Computed values

orthorhombic cesium lead bromide, geometry from r2SCAN plus rVV10 nonlocal correlation; CAM-B3LYP; theoretical E$_{gap}$: 5.10 eV